Simulation summary

Ge₃Se [Cmcm] / r2SCAN+rVV10 / formation energy: 0.29 eV/atom
Ca₂RuIrGaSi [Pmm2] / r2SCAN / formation energy: -0.71 eV/atom
AuInTe₂ [P1] / HSE06 / formation energy: -0.29 eV/atom
MgHf₃O₄ [Pm-3m] / HSE06 / formation energy: -1.94 eV/atom
Ba₃GeO₅ [P-43m] / PBEsol / formation energy: -2.52 eV/atom
CuInZrSe₃ [P2₁/m] / PET-OMat-S (machine-learned potential) / formation energy: -0.83 eV/atom
ZrSSe [P6₃mc] / LDA / formation energy: -1.53 eV/atom
Ta4Nb3 [I4/mmm] / r2SCAN+SOC / formation energy: 0.00 eV/atom
CaBiN [Pmmn] / SCAN+rVV10 / formation energy: -0.59 eV/atom
Zr₄Fe₄AlGa [C2/m] / HSE06 / formation energy: 0.19 eV/atom
HfPt2Ag [I4/mmm] / PET-OMat-S (machine-learned potential) / formation energy: -0.79 eV/atom
LiIrS₂ [P-3m1] / rev-vdW-DF2 / formation energy: -0.87 eV/atom
Ra₂LaAsO₆ [Fm-3m] / SOGGA / formation energy: -2.56 eV/atom
AlNbPt₂ [P4/mmm] / RPA@r2SCAN / formation energy: -0.84 eV/atom
ordered PbS₀.₅Se₀.₅ [R-3m] / r2SCAN / formation energy: -0.68 eV/atom
NbTi₃C₄ [Cmmm] / PET-OMat-S (machine-learned potential) / formation energy: -0.81 eV/atom